{"formula": "sphalerite-type cadmium telluride", "case": "(P_{Te}–H_{i}) defect complex, charge 0, atom: P with 1 H at 1.43 Å and 3 Cd at 2.54 Å, part of the defect", "xc": "HSE06 ΔSCF on r2SCAN geometries", "remark": "such values missed their lab check, which had only other elements", "P 2p binding energy minus that of phosphorus substituting for tellurium in charge state -1 [eV]": 1.10}
{"formula": "sinoite (disilicon dinitride oxide)", "case": "(Al_{Si}–P_{Si}) defect complex, charge 0, atom: P with 1 O at 1.52 Å and 3 N at 1.65 Å, part of the defect", "xc": "HSE06 ΔSCF on r2SCAN geometries", "remark": "such values missed their lab check, which had only other elements", "P 2p binding energy minus that of phosphorus substituting for silicon in charge state +1 [eV]": -0.92}